| Compound | System | Method | Remark | Result |
|---|---|---|---|---|
| In-Ga-Zn oxide (amorphous, 3:1:1 metal atomic ratio) | In atom (bonded to 5 O; to 6 O without the defect; 3.89 Å from the defect) at an O vacancy (charge +2; the missing O was bonded to 2 In and 1 Ga; nearest metals Ga at 1.9 Å, In at 2.2 Å, In at 2.2 Å, In at 3.4 Å and In at 3.8 Å) | LAK on r2SCAN geometries | such values missed their lab check, which had only other elements; a learned potential made the glass; includes a lasting rearrangement of the glass | ¹¹⁵In nuclear quadrupole coupling constant (C_Q) -312 MHz |
| amorphous InGaZnO4 of low density (5.24 g/cm³) | In atom (bonded to 5 O; 2.56 Å from the defect) at interstitial H (charge +1; as a hydroxyl; nearest metals In at 2.6 Å, Zn at 2.6 Å, Ga at 2.7 Å, In at 2.8 Å and Zn at 2.8 Å) | r²SCAN | such values missed their lab check, which had only other elements; a learned potential made the glass | ¹¹⁵In nuclear quadrupole coupling constant (C_Q) -203 MHz; quadrupolar asymmetry parameter η$_Q$ 0.65 |
| amorphous In2O3 | In atom (bonded to 5 O; to 6 O without the defect; 2.85 Å from the defect) at an O vacancy holding two H (charge +2; as one H on metal and a hydroxyl; the missing O was bonded to 4 In; nearest metals In at 2.1 Å, In at 2.5 Å, In at 2.8 Å, In at 2.9 Å and In at 3.5 Å) | HSE06 on r2SCAN geometries | such values missed their lab check, which had only other elements; a learned potential made the glass | ¹¹⁵In nuclear quadrupole coupling constant (C_Q) 193 MHz |
| In-Ga-Zn oxide (amorphous, 10:1:1 metal atomic ratio) | In atom (bonded to 6 O; 2.75 Å from the defect) at interstitial H (charge -1; as a hydroxyl; nearest metals Ga at 2.4 Å, In at 2.4 Å, Zn at 2.6 Å, In at 2.8 Å and In at 3.1 Å) | r²SCAN | such values missed their lab check, which had only other elements; a learned potential made the glass; metals trap two of the electrons, and in HSE06 such forms are almost never as stable as charge +1; includes a lasting rearrangement of the glass | ¹¹⁵In nuclear quadrupole coupling constant (C_Q) 251 MHz; quadrupolar asymmetry parameter η$_Q$ 0.59 |
| amorphous In-Ga-O with In:Ga = 1:1 | In atom (bonded to 6 O; 3.73 Å from the defect) at an O vacancy holding one H (charge -1; as H on metal; the missing O was bonded to 2 In and 1 Ga; nearest metals In at 1.8 Å, In at 2.1 Å, Ga at 2.1 Å, In at 3.7 Å and Ga at 3.7 Å) | HSE06 on r2SCAN geometries | such values missed their lab check, which had only other elements; a learned potential made the glass; metals trap two of the electrons, and in HSE06 such forms are almost never as stable as charge +1 | ¹¹⁵In nuclear quadrupole coupling constant (C_Q) 268 MHz |
| In-Ga-Zn oxide (amorphous, 4:2:3 metal atomic ratio) | In atom (bonded to 5 O; to 6 O without the defect; 2.47 Å from the defect) at an O vacancy holding one H (charge +1; as H on metal; the missing O was bonded to 1 In, 1 Ga and 2 Zn; nearest metals Ga at 1.7 Å, Zn at 2.1 Å, In at 2.5 Å, Zn at 2.8 Å and Zn at 3.5 Å) | r²SCAN | such values missed their lab check, which had only other elements; a learned potential made the glass; the sign means little, as η is near 1 | ¹¹⁵In nuclear quadrupole coupling constant (C_Q) -280 MHz; quadrupolar asymmetry parameter η$_Q$ 0.90 |